First-principles data

| Compound | Space group | System | Theory | Remark | Result | experiment |
|---|---|---|---|---|---|---|
| TlGaO2(OH)F·H2O(010) | Cmc2_1 | - | r²SCAN+rVV10 | the crystal distorts in a learned potential | semi-local DFT ionization potential (IP) 4.81 eV; electron affinity χ from a semilocal functional 3.49 eV | - |
| Ag3 Ga4 O8 | R-3m | neutral O monovacancy (V_O), O-rich | r²SCAN | - | formation energy 0.14 eV | - |
| PbO2 | P-1 | - | r²SCAN | - | mass per unit volume 8.58 g cm⁻³; energy above the convex hull of competing phases 74 meV/atom; cohesive energy E_c 3.72 eV per atom | PbO2 (P42/mnm): cohesive energy 970.7 kJ/mol (298 K); PbO2 (plattnerite, P42/mnm): density 9.6 g/cm³ |
| Ge2MoN4 | R3m | - | HSE06 | - | theoretical VBM–CBM gap 1.29 eV | - |
| Mg47 N36 Os1 Zn6 | P-6 | - | r²SCAN | - | E_form -0.75 eV per atom | - |
| AlNbTe | P4/nmm | - | r²SCAN | - | average volume per atom 20.0 Å³ per atom | - |
| Na2WO4 | C2/c | - | r²SCAN | - | modulus of rigidity 12 GPa; Young's modulus E 31 GPa | - |
| Fe2 K1 Li1 O12 Si4 | C2/m | - | r²SCAN+U | - | energy gain of the FM state over the most stable alternative spin configuration -1 meV per magnetic atom | - |
| O4 Rb2 Te1 | C2/m | - | HSE06 | - | E_form -1.38 eV per atom | - |
| Ba2 Cs2 Mn3 O12 Te1 | P-3m1 | - | r²SCAN+U | - | modulus of rigidity 17 GPa; Young's modulus E 48 GPa | - |
| Mg11Mo12O48 | P-1 | - | r²SCAN+U | - | modulus of rigidity 36 GPa; Young's modulus E 88 GPa | - |
| Os1 Pd1 Sb1 Te3(001) | P2_1 | - | r²SCAN | - | WF 4.80 eV | - |
| Al1 Cr4 Cu1 Te8 | F-43m | - | r²SCAN | - | bulk elastic modulus 59 GPa | - |
| Cs11 O13 Sb3 | P1 | - | r²SCAN | - | E_form -1.61 eV per atom | - |
| SrRhZn | P4/nmm | - | r²SCAN+rVV10 | - | modulus of rigidity 20 GPa; Young's modulus E 53 GPa | - |
| Al3 Cu1 N5 P1 | C222_1 | - | r²SCAN+rVV10 | - | modulus of rigidity 125 GPa; Young's modulus E 315 GPa | - |
| Na5NdO4 | Immm | (001) surface | r²SCAN | - | surface formation energy 0.58 J/m2 | - |
| In1 O48 Sb31 | P1 | - | r²SCANh | - | average volume per atom 17.1 Å³ per atom | - |
| Ca1 Ge1 Ni1 | P2_1/c | - | r²SCAN | - | theoretical VBM–CBM gap 0.00 eV | - |
| Al1 Ni1 O2 | C2/m | - | r²SCAN | - | magnetic moment per atom 0.00 μB per atom | - |
| Ba3 Be1 O4 | R-3c | - | HSE06 | - | theoretical smallest direct gap 4.34 eV; theoretical band gap with SOC 4.24 eV | - |
| B4 Ta1 W3(112) | Pmm2 | - | r²SCAN | - | surface formation energy 2.95 J/m2 | - |
| TiAl12 | I4/m | - | r²SCAN | - | modulus of rigidity 46 GPa; Young's modulus E 119 GPa | - |
| Ni2 Si3 Zr3(30-32) | P-62m | spin polarization neglected | r²SCAN | - | WF 3.87 eV | - |
| Nb7C3N6 | P-31m | - | r²SCAN | - | E_form -0.87 eV per atom | - |
| LaNi8P2 | C2/m | - | r²SCAN | - | theoretical VBM–CBM gap 0.00 eV | - |
| C2 Li1 S2 Ta1 Ti1 Zr1 | R3m | - | r²SCAN | - | average volume per atom 13.6 Å³ per atom | - |
| As1 Ba1 Pd1 | P6_3/mmc | - | r²SCAN | - | bulk elastic modulus 65 GPa | - |
| At1 Cu1 Mn14 Se14 | I-4 | - | r²SCAN | - | magnetic moment per atom 0.00 μB per atom | - |
| Fe1 Pd3 | P-3m1 | - | r²SCAN | - | mass per unit volume 10.80 g cm⁻³; energy above the convex hull of competing phases 49 meV/atom; cohesive energy E_c 4.35 eV per atom; D(E_F) 0.78 per eV per atom | - |
| Al1 Ga1 Ir2 Te8 | P2/m | - | r²SCAN+D4 | - | magnetic moment per atom 0.00 μB per atom | - |
| Zn2Be3Te5 | P21 | (30-4) surface | r²SCAN | - | surface formation energy 0.33 J/m2 | - |